Calculations on (cyclopentadienyl)tris(dimethylamido)hafnium adsorbed on a full inhibitor layer of (dimethylamino)trimethylsilane (bound by SiMe3(NMe2) → SiC5H14N* + ½ H2; 1.9 per nm²) on Ru(0001) (clean surface) (1.57 nm² periodic slab, gas held at 10 Pa) with transition-state theory on rev-vdW-DF2//r²SCAN+rVV10 (remark: not checked against measurements; with estimated vibrations) yield a log10 of the fractional coverage of physisorbed or chemisorbed intact molecules in equilibrium with the gas at 250 °C, not counting reactions of -15.4.
Calculations on a substitutional tin impurity at the silicon site in pentatitanium trisilicide (No. 193) (rich conditions defined by equilibrium with the elemental solids or by vacancy formation energies falling to zero, other intermetallic or compound phases disregarded) with r2SCAN meta-GGA (remark: not checked against measurements) yield an E_sol(Sn), Ti-rich, μ_Sn = E_bulk(Sn) of -0.76 eV and an E_sol(Sn), Si-rich, μ_Sn = E_bulk(Sn) of 1.42 eV.
Calculations on S on Si's site in B20 CoSi (P213) with r2SCAN meta-GGA (remark: not checked against measurements) yield an Ω_rel of 0.9 Å^3, a dE_f/dε for biaxial strain in the (001) plane, tension positive of -17 meV/% and a strain coefficient of the formation energy for uniaxial stress along [100], tension positive of -6 meV/%.
Calculations on a substitutional silicon impurity at the zinc site next to a missing zinc atom in zinc(II) oxide (ground-state structure at each charge state q) with HSEsol (remark: not checked against measurements) yield a relaxation volume in charge state 0 of -2.7 Å^3, a slope of the defect formation energy versus biaxial strain in the (001) plane (tensile positive) for charge state 0 of -2 meV/%, a dE_f/dε for uniaxial stress ∥ [100] (ε > 0 in tension, q = 0, min. over orientations) of -18 meV/% and a highest slope of formation energy vs. tensile strain among defect orientations, uniaxial stress along [100], charge 0 of 14 meV/%.